Simulation summary

According to r²SCAN+rVV10, the (10-11) surface of In3Te4 (space group R-3m) (ending in half a plane of In over Te, Te, In and In) has a direction-averaged surface stress (tensile positive) of 0.4 N/m.
At the r²SCAN level, the (101) surface plane of Co2CuY2 (space group Immm, no. 71) (half a plane of Cu termination above Y) shows a direction-averaged surface stress (tensile positive) of 2.2 N/m.
At the r²SCAN level, the (001) surface plane of B2LaOs2 (space group Fddd, no. 70) (Os termination above LaB2) shows a direction-averaged surface stress (tensile positive) of 0.9 N/m.
At the r²SCAN level, the (021) surface plane of Bi2CaO5 (space group Cmcm, no. 63) (half a plane of O termination above Ca) shows a direction-averaged surface stress (tensile positive) of 0.4 N/m.
At the r²SCAN level, the (10-10) surface plane of AgHoSn (space group P63mc, no. 186) (AgSn termination above 2 Ho) shows a direction-averaged surface stress (tensile positive) of 1.4 N/m.
According to r²SCAN, the (010) surface plane of BCo2Nb (space group P21/c, no. 14) (2 Co termination above NbB) has a direction-averaged surface stress (tensile positive) of 3.7 N/m.
According to r²SCAN+rVV10, the (001) surface of LaPdSb2 (space group P4/nmm) (ending in half a plane of Sb over La) has a direction-averaged surface stress (tensile positive) of 0.2 N/m.
At the r²SCAN level, the (010) surface plane of MgNiSc (space group Cmcm, no. 63) (Mg termination above Sc) shows a direction-averaged surface stress (tensile positive) of 0.4 N/m.